First-principles data

ordered Cd0.6Hg0.2Zn0.2Se [Cm, No. 8] / DFT-r2SCAN / E_f -0.67 eV atom⁻¹